## interstitial H near the interface of amorphous Al2O3 on amorphous InGa3Zn2O8, 3.0 Å into the amorphous InGa3Zn2O8 from interface 2, bonded to 1 O at charge +1, bonded to 1 Ga + 1 In at charge -1
HSE06 results
remark: one site in one model; one charge is only metastable; its depth differs with its charge; this method missed its lab check
Fermi level above the amorphous InGa$_3$Zn$_2$O$_8$ VBM at which charge states +1 and 0 have equal formation energy: 7.01 eV
thermodynamic transition level (+1/0), energy below the conduction band minimum of amorphous InGa$_3$Zn$_2$O$_8$: -4.15 eV
Fermi level above the amorphous Al$_2$O$_3$ VBM at which charge states +1 and 0 have equal formation energy: 6.62 eV
thermodynamic transition level (+1/0), energy below the conduction band minimum of amorphous Al$_2$O$_3$: -1.18 eV

## V_O–2F complex near the interface of a-HfO$_2$ on a-InGa$_3$Zn$_2$O$_8$, 2.0 Å into the amorphous HfO2 from interface 1
HSE06 results
remark: one site in one model; includes a wider rearrangement of the stack; this method missed its lab check
Fermi level above the amorphous InGa$_3$Zn$_2$O$_8$ VBM at which charge states +2 and 0 have equal formation energy: 1.74 eV